Compound; Symmetry; System; Method; Remark; Result
orthorhombic AgS₃ScSr; #63; -; AM05; -; calculated bandgap energy 1.29 eV
orthorhombic MgO₃V; #63; (100) biaxial strain, ε = -0.8%; PBEsol+U; -; highest spin moment of any atom 1.034 μB
trigonal CdCl₆RbSb; #149; -; optB88-vdW; doubtful; electron effective mass 1.15 m_0
monoclinic Cs₂Li₂O₄Th; #12; -; HSE06; -; lowest q = 0 optical phonon frequency ν_opt (minus sign if imaginary) 37.78 cm-1
tetragonal InNSr; #129; -; HSE06; -; mean atomic volume 20.8 Å3/atom
trigonal Co₂P₂Zr; #164; external pressure of 3 GPa; PBEsol; -; mean atomic volume 13.5 Å3/atom
MoHf2S6; R-3; -; rVV10; without LO-TO splitting; highest-frequency Γ mode without LO–TO splitting 329 cm-1
orthorhombic Ta₃V₂W; #65; -; PET-MAD-S 1.6 (machine-learned potential); -; "modulus of rigidity (Hill average) 45.55 GPa; Hill-averaged Young's modulus 124.9 GPa; ν_H 0.371; polycrystalline longitudinal elastic wave velocity v_l 3.973 km/s; polycrystalline shear wave velocity 1.798 km/s; θ_D from elastic constants 238.2 K"
AgO; P42/mmc; -; HSE06; -; lowest q = 0 optical phonon frequency ν_opt (minus sign if imaginary) 120.8 cm-1
orthorhombic AsInO₄; #63; -; HSE06; -; "calculated direct gap E_g,dir 3.716 eV; hole effective mass (harmonic mean over directions) 1.623 m_0; modulus of rigidity (Hill average) 45.52 GPa; Hill-averaged Young's modulus 115.5 GPa; ν_H 0.268; polycrystalline longitudinal elastic wave velocity v_l 5.207 km/s"
rhombohedral Al₃BN₄; #160; -; HLE17; -; calculated bandgap energy 4.11 eV
Ca2InGaN2; P4mm; -; r2SCAN+SOC; -; density of states within about 0.2 eV of the Fermi energy 0.131 states/eV per atom